{"formula": "the gas-phase reaction TeFCl → TeCl + F", "xc": "PBE0-D3(BJ)", "Te-F distance to the leaving ligand in the reactant [Å]": 1.899, "total Wiberg-Mayer bond order to the leaving ligand": 0.67, "relaxed force constant of the bond that breaks [N/m]": 386, "Bader charge on the leaving ligand in the reactant [e]": -0.67, "electronic dissociation energy to unrelaxed fragments [kJ/mol]": 360}